crystal; symmetry; case; method; remark; result
WCaBa₂S₆; I4/m; (001)-plane biaxial strain: -3%; HSE06@PBE; doubtful: the step to a band edge, which was taken from another method's bands, may not hold here; calculated direct band gap 1.115 eV
Cd5SSe4; I-4m2; -; PBEsol; -; "calculated density 5.490 g/cc; average nearest-neighbor distance 2.607 angstrom; lattice parameter a 4.273 angstrom; lattice parameter c 30.14 angstrom; ⟨dNN⟩ (Cd site, 4-fold coordination) 2.615 angstrom"